[vdW-DF-C09] Hf2ZrIr9 in P4/mmm, hafnium-site sodium (Na_Hf), sublattice concentration 1/4: N(E) within ~0.4 eV of E_F = 0.846 states/eV per atom
[GGA-PBEsol] C54 TiSi2 in Fddd, K substituting for Ti, 6.25% K: N(E) within ~0.4 eV of E_F = 0.399 states/eV per atom
[r²SCAN] HfTiN in P3m1: N(E) within ~0.4 eV of E_F = 0.701 states/eV per atom
[r²SCAN] HfCrAuSi2 in I-4m2: N(E) within ~0.4 eV of E_F = 0.557 states/eV per atom, spin polarization ratio near the Fermi energy = -18.77 %, maximum spin magnetic moment on a single atom = 3.069 μB
[WC] ScAu4Zn3 in P4/mmm, neutral zinc vacancy (V_Zn) (site 3 of 3), calculated in a cell of 32 atoms: N(E) within ~0.4 eV of E_F = 0.378 states/eV per atom
[rSCAN] W2MoGe2Si4 in Fmm2: N(E) within ~0.4 eV of E_F = 0.131 states/eV per atom
[LDA] SrAu2Zn2 in I4/mmm: N(E) within ~0.4 eV of E_F = 0.405 states/eV per atom
[vdW-DF-cx] Ti4RhBi2 in C2/c, neutral bismuth on the rhodium site (Bi_Rh), calculated in a cell of 28 atoms: N(E) within ~0.4 eV of E_F = 1.131 states/eV per atom
[r²SCAN+SOC] HfTi3C2Si2 in Pm: N(E) within ~0.4 eV of E_F = 0.427 states/eV per atom
[HSE12] AuBi2Sb in R-3m: N(E) within ~0.4 eV of E_F = 0.391 states/eV per atom
[LDA] Sc2PAs in P4/mmm, arsenic-site antimony (Sb_As), sublattice concentration 1/8: N(E) within ~0.4 eV of E_F = 0.159 states/eV per atom
[LDA] AgInSe2 in R-3m: N(E) within ~0.4 eV of E_F = 0.365 states/eV per atom
[r²SCAN+D3(BJ)+SOC] cubic perovskite BaMoO3 in Pm-3m, Te substituting for Mo, 25% Te (remark: doubtful: the cell's symmetry or starting geometry may have kept it from a lower structure): N(E) within ~0.4 eV of E_F = 0.354 states/eV per atom
[HSE] Sc6InS4 in P21/m, neutral indium on the sulfur site (In_S) (site 2 of 2), calculated in a cell of 44 atoms: N(E) within ~0.4 eV of E_F = 0.413 states/eV per atom
[HSE12] Sr2Zn3InGe4 in P-4m2, germanium-site silicon (Si_Ge) (site 3 of 3), 25% Si-doped: N(E) within ~0.4 eV of E_F = 0.137 states/eV per atom
[AM05] MgSn2HgTe4 in P2/m, neutral mercury vacancy (V_Hg), calculated in a cell of 32 atoms: N(E) within ~0.4 eV of E_F = 0.294 states/eV per atom
[r²SCAN+SOC] Pt9CuIn2 in P4/mmm, neutral interstitial carbon atom (C_i), calculated in a cell of 24 atoms: N(E) within ~0.4 eV of E_F = 0.671 states/eV per atom
[HSE] Zr2AgS4 in I41/amd: N(E) within ~0.4 eV of E_F = 0.345 states/eV per atom
[HSE] TiV5W2 in I4/mmm: N(E) within ~0.4 eV of E_F = 1.073 states/eV per atom
[rev-vdW-DF2] RhPt8 in I4/mmm: N(E) within ~0.4 eV of E_F = 1.603 states/eV per atom
[r²SCAN-L] Sr3NbAl2O9 in P-3m1, neutral strontium vacancy (V_Sr) (site 2 of 2), calculated in a cell of 45 atoms: N(E) within ~0.4 eV of E_F = 0.459 states/eV per atom
[LDA] Hf2Se3 in R-3: N(E) within ~0.4 eV of E_F = 0.429 states/eV per atom
[GGA-PBEsol] Ru4Rh in P-3m1: N(E) within ~0.4 eV of E_F = 0.904 states/eV per atom
[HSE] Pd8Al15Co in F-43m: N(E) within ~0.4 eV of E_F = 0.337 states/eV per atom, spin polarization ratio near the Fermi energy = -0.34 %, maximum spin magnetic moment on a single atom = 2.113 μB